We ran ωB97M-V/C-PCM//B3LYP-D4 on the aqueous cleavage of the Si-H bond of SiH-H on an edge of a ten-atom cage cut from silicon and capped with H, as on a (100) face (a cluster model of silicon) by water (helped by NH3) (3 further explicit waters, etchant at 1 mol/L, associative path) (remark: this method missed its lab check; the change with temperature is unreliable) and found that its decadic logarithm of the Eyring–Polanyi rate per bond in s⁻¹ at 80 °C with etchant at 1 mol dm⁻³ is -3.6.